Simulation summary

PBEsol ΔSCF on r2SCAN+rVV10 geometries gives a C atom (bonded to 3 H and C; one of 4 alike) of intact adsorbed Hf(NEtMe)4 on a-InGaZnO4 (6.9 OH/nm²) (coverage 0.43 × 10¹⁴ cm⁻²) (remark: its lab check passed, but had no case like this; one small patch, and a learned potential made the glass; the surface is metastable, as it has a lower form; at best metastable, as a reacted form is lower) a C 1s core ionization energy (relative to the vacuum level of the surface with no adsorbate, calibrated using one experimental peak) of 289.79 eV.